DFT results

| formula | symmetry | case | theory | result |
|---|---|---|---|---|
| beta-LiAl | Fd3̄m, #227 | uniaxial strain ∥ [111]: +3%, transverse dimensions constant | DFT (PBEsol) | average nearest-neighbor distance 2.744 Å; shortest Li nearest-neighbour distance 2.742 Å; first-shell Li bond distance (max.) 2.829 Å |
| D022-TiGa₃ | I4/mmm, #139 | in the TiAl₃ lattice | DFT (PBEsol) | average nearest-neighbor distance 2.698 Å; average distance from the Ga site to its 12 nearest neighbors 2.810 Å |